DFT results

Calculations on RbF3 in P213 with r²SCAN yield a magnetization M of 0.00 Bohr magnetons per atom.

With r²SCAN, we obtain for KNaLi₂O₂ in P4/nmm, no. 129 a magnetization M of 0.00 Bohr magnetons per atom.

With r²SCAN, we obtain for CaLu₃HfN₅ in Cm, no. 8 a magnetization M of 0.00 Bohr magnetons per atom.

With PBE, we obtain for BaCd₂As₂ in Pnma, no. 62 a magnetization M of 0.00 Bohr magnetons per atom.

With r²SCAN, we obtain for KAg₃S₂ in P-3m1, no. 164 a magnetization M of 0.00 Bohr magnetons per atom.

With r2SCAN+U, we obtain for SrMnO3 in P63mc a magnetization M of 0.00 Bohr magnetons per atom.

Calculations on ZnHf(BO3)2 in R-3 with HSE06 yield a magnetization M of 0.00 Bohr magnetons per atom.

With r²SCAN, we obtain for Ta4Ge2B3 in P63/mcm a magnetization M of 0.00 Bohr magnetons per atom.